## rhombohedral caesium germanium chloride (R3m)
r2SCAN results
volume per atom: 33 Å^3/atom

## half-Heusler MnPtBi
r2SCAN results
volume per atom: 22 Å^3/atom

## YMgPt$_{4}$B$_{4}$ (C2)
r2SCAN results
volume per atom: 14 Å^3/atom

## Fe$_{3}$VO$_{6}$ (R3)
r2SCAN+U results
volume per atom: 10 Å^3/atom